Within r2SCAN, Na3Ce2NpS6 (space group C2/m) is found to have a Ce atomic magnetic moment μ(Ce) of 1.02 Bohr magnetons and a Np atomic magnetic moment μ(Np) of 3.62 Bohr magnetons.
Within r2SCAN+U, Sr2UMoO6 (space group P21/c) is found to have a U atomic magnetic moment μ(U) of 0.97 Bohr magnetons and a Mo atomic magnetic moment μ(Mo) of 1.72 Bohr magnetons.
Within r2SCAN, Pa8ZrS17 (space group C2/m) is found to have a Zr atomic magnetic moment μ(Zr) of 0.21 Bohr magnetons.
Within r2SCAN, Sr2ZnReO6 (space group I4/m) is found to have a Re atomic magnetic moment μ(Re) of 0.44 Bohr magnetons.
Within r2SCAN, Ca6PN2 (space group C2/m) is found to have a P atomic magnetic moment μ(P) of 0.05 Bohr magnetons.
Ni5RhPt6 (space group Immm) was studied in r2SCAN, where its Rh atomic magnetic moment μ(Rh) equals 0.86 Bohr magnetons.
Li3CuU2Se6 (space group P-1) was studied in r2SCAN, where its Cu atomic magnetic moment μ(Cu) equals -0.04 Bohr magnetons.
YbV4O8 (space group P21/c) was studied in r2SCAN+U, where its Yb atomic magnetic moment μ(Yb) equals -0.69 Bohr magnetons.
Within r2SCAN, Ti4AuZn3 (space group Pmma) is found to have an Au atomic magnetic moment μ(Au) of 0.08 Bohr magnetons.
Within r2SCAN+rVV10, CsPuVSe4 (space group P2_1/m) is found to have a Pu atomic magnetic moment μ(Pu) of 4.91 Bohr magnetons and a V atomic magnetic moment μ(V) of 0.94 Bohr magnetons.
K2CdPuS4 (space group P2/m) was studied in r2SCAN+rVV10, where its Pu atomic magnetic moment μ(Pu) equals 4.05 Bohr magnetons.
FeCoAlSi (space group Pmmm) was studied in r2SCAN, where its Fe atomic magnetic moment μ(Fe) equals -0.19 Bohr magnetons and its Co atomic magnetic moment μ(Co) equals 0.40 Bohr magnetons.